DFT results

We ran LAK on r2SCAN geometries on an O atom (bonded to 1 In, 1 Ga and 1 Zn; 2.91 Å from the defect) at an O vacancy (charge +2; the missing O was bonded to 1 In, 1 Ga and 2 Zn; nearest metals Zn at 2.1 Å, Zn at 2.3 Å, In at 2.5 Å, Zn at 3.0 Å and Ga at 3.1 Å) in melt-quenched amorphous InGaZnO4 (quench rate 3 K/ps) (remark: such values missed their lab check; a learned potential made the glass; includes a lasting rearrangement of the glass) and found that its ¹⁷O quadrupolar coupling constant C_Q is 5.16 MHz.